Computed values

| Formula | Symmetry | Case | Method | Result |
|---|---|---|---|---|
| A15 PtV3 | No. 223 | +2% equibiaxial strain in (001) | LDA | density of states within about 0.2 eV of the Fermi level 1.521 states/eV per atom |
| MgPb3Se4 | No. 166 | -1.5% uniaxial deformation along [1-100] | PET-OMAD-S (machine-learned potential) | volume 26.2 Å³ per atom |
| cubic perovskite O3SrV | - | [110], [001] shear strain component = +4.5% | r2SCAN | density of states within about 0.2 eV of the Fermi level 0.293 states/eV per atom; spin polarisation near the Fermi level 92.27 %; largest spin moment on one atom 0.882 μB; energy relative to the unstrained cell 9.003 meV/atom; shear stress 5.681 GPa |
| CHf2Zn | No. 194 | - | PBEsol | density of states within about 0.2 eV of the Fermi level 0.621 states/eV per atom |